DFT results

crystal; functional; remark; log10 k_fwd (s⁻¹ per site, unit coverages) at 200 °C; log10 k_fwd (s⁻¹ per site, unit coverages) at 300 °C; log10 k_fwd (s⁻¹ per site, unit coverages) at 400 °C; log₁₀(k_−1/s⁻¹), reverse step, per site with θ = 1 for each reacting adsorbate, T = 300 °C
NH3* + Cl* → NH2* + HCl* on Mo(110); harmonic transition-state theory on optB88-vdW//rev-vdW-DF2; "the same calculation in rev-vdW-DF2 missed its lab check on barriers; probably too high; only an estimate, as no saddle converged"; -4.1; -1.0; 1.2; 11.6